DFT results

Calculations on cubic LiSbZn with AFQMC on cohesion (against r2SCAN) yield a correction by AFQMC to the cohesive energy of 0.08 eV per atom.

Calculations on orthorhombic GaO4Ru in Cmmm with r²SCAN yield a density of 6.24 g/cm³, an energy above competing phases of 22 meV/atom, a cohesive energy of 4.87 eV/atom and a states at Fermi level of 0.11 per eV per atom.

Calculations on a (10-10)-oriented hexagonal CSiTi2 surface in P6_3/mmc with r²SCAN yield a work function of 4.10 eV.

Calculations on monoclinic CaCoLa2O6 in P2_1/c with r2SCAN+rVV10 yield a bulk modulus of 155 GPa.

With r²SCAN, we obtain for Cd3(BO3)2 in Pnnm a shear modulus of 42 GPa and a Young's modulus of 113 GPa.

With HSE06, we obtain for monoclinic O7Sr2Ta2 in P2_1/c a calculated least direct gap of 4.53 eV. When O7Sr2Ta2 (Cmcm) is measured, the band gap is 4.6 eV (powder).

With r2SCAN with spin-orbit coupling, we obtain for cubic AgBiLi2 in F-43m an inversion energy by r2SCAN (negative if inverted) of -1.16 eV.

With r²SCAN, we obtain for orthorhombic Ga2HfTa3 in Fmm2 a volume of 17.3 Å³ per atom.

With r²SCAN, we obtain for hexagonal Mn4P3Zr2 in P-62m a largest atomic moment of 2.72 μB, a magnetisation of 0.00 T, a size of the spin polarisation at Fermi level of 0.00 % and a lead of parallel spins over the best other order of -41 meV per magnetic atom.

With DFT (r2SCAN), we obtain for TiV2O4 in Fd-3m (start: r²SCAN) a band gap of the r2SCAN run from which G0W0 starts of 0.87 eV.

With a learned potential, harmonic, on a structure that the potential relaxed and DFT didn't, we obtain for tetragonal AsBeNaO4 in I-4 a lowest optical phonon at Γ (negative if imaginary) by a learned potential of 136 cm⁻¹, a highest phonon at Γ without the LO shift by a learned potential of 921 cm⁻¹, a lowest phonon among the waves that double the cell (negative if imaginary) by a learned potential of 46 cm⁻¹, a most imaginary phonon (negative, or 0 if there is none) by a learned potential of 0 cm⁻¹, a top of the phonon spectrum by a learned potential of 1029 cm⁻¹ and a mean phonon frequency by a learned potential of 462 cm⁻¹.

With r²SCAN, we obtain for WPt2 in Immm (species: W) an energy to give off solid W of 0.71 eV per W atom and a mass that the first step gives off as W of 16.0 %.